lone Ag adatom on Cl/Si(111) with every first-layer Si atom bearing one Cl by r2SCAN+rVV10 (remark: may depend on the cell and k-mesh) -> d_min(adatom–Cl) at the saddle point of the lowest-energy hopping path 2.39 angstrom, perpendicular height at the transition state for the most favourable hop, referenced to the clean surface's highest atom 0.33 angstrom, unsigned Hirshfeld spin moment of the adatom in the transition state for the easiest hop 0.00 μB